{"formula": "PbZrO3", "sg": "Amm2", "case": "start: r²SCAN, carriers: electrons", "xc": "G0W0 from r2SCAN, with spin-orbit coupling where it matters, averaged at 300 K, over all directions", "mean G₀W₀ electron effective mass [m₀]": 0.40}